Computed values

We ran PET-OMat-S (machine-learned potential) on Co₄NiPt₄Cu in Cm and found that its polycrystalline shear wave velocity is 2.202 km/s and its Debye temperature derived from elastic moduli is 312.1 K.
When Co2CuPtNi3 in P-1 is calculated with EAM (force field), the polycrystalline shear wave velocity is 2.430 km/s and the Debye temperature derived from elastic moduli is 361.1 K.
When Sr₅N₂SeS in Cm is calculated with PET-MAD-S 1.6 (machine-learned potential), the polycrystalline shear wave velocity is 2.533 km/s and the Debye temperature derived from elastic moduli is 283.9 K.
When BaSrSi₄ in P2/m is calculated with DFT-r2SCAN, the polycrystalline shear wave velocity is 3.327 km/s and the Debye temperature derived from elastic moduli is 376.7 K.